First-principles data

formula, symmetry, method, remark, result
LaMg2Ga4, Immm, r2SCAN, -, reflectance (450 nm) 58 %; reflectance (550 nm) 52 %; reflectance (633 nm) 53 %; reflectance (650 nm) 53 %
TiAgSn intermetallic, P6₃/mmc, r2SCAN, -, permittivity at 633 nm (ε1) 4.4; permittivity at 633 nm (ε2) 17
CaY₃Co intermetallic, Pm3̄m, r2SCAN, -, log moment slope with log volume 6.81; hydrostatic bulk modulus 40.9 GPa
Cu3Te2S2, C2/m, r2SCAN, -, interband ε2 (3 eV) 5.0; interband ε2 (5 eV) 9.9
MoSeI, F4̄3m, r2SCAN, -, electron density of states mass 1.6 m_e; effective density of conduction states at 300 K 5.2e+19 per cm³; distance to the next conduction band 0.52 eV; hole mass 13 m_e; hole density of states mass 18 m_e; effective density of valence states at 300 K 2e+21 per cm³
barium gold antimonide (BaAuSb₂), Cmcm, r2SCAN+rVV10, -, "electrons per atom (filled shells, Sb 5p) 3.9; band centre from the Fermi level (filled shells, Sb 5p) -2.98 eV"
Ba₂NiPdZn₆ intermetallic, Fm3̄m, r2SCAN, -, interband ε2 (3 eV) 10; interband ε2 (5 eV) 5.9
Ca₂Ge₂Sb, P4/mbm, r2SCAN+rVV10, -, states at the Fermi level 0.22 per eV per atom
CdAg₂SiTe₃Se, Cm, r2SCAN+rVV10, -, "band centre from the valence band top (filled shells, Te 5s) -11.35 eV; electrons per atom (filled shells, Te 5p) 4.6; band centre from the valence band top (filled shells, Te 5p) -2.73 eV; electrons per atom (filled shells, Se 4p) 4.8; band centre from the valence band top (filled shells, Se 4p) -3.32 eV"
BaIr₃Ga₂ intermetallic, P6/mmm, r2SCAN, -, shear modulus 76.5 GPa; Young's modulus 197 GPa; Poisson ratio 0.29; density 12.9 g/cm³; hydrostatic bulk modulus 154 GPa; universal anisotropy index 0.09
rubidium gold indium iodide (Rb₂AuInI₆), P1, r2SCAN+rVV10, -, mean Bader basin volume (Rb) 31.1 Å³; mean Bader basin volume (Au) 34.4 Å³; mean Bader basin volume (In) 21.5 Å³; mean Bader basin volume (I) 52.6 Å³
calcium ruthenium boride (CaRuB), P4/nmm, r2SCAN+rVV10, "metallic, and in good metals electrons carry most of the heat", electronic thermal conductivity by Wiedemann Franz at 300 K (r2SCAN) 37 W/(m K); bulk over shear modulus 1.52; longitudinal sound speed 4.57 km/s; transverse sound speed 2.70 km/s; mean sound speed 2.99 km/s; Debye temperature 323 K; minimum lattice thermal conductivity 0.73 W/(m K)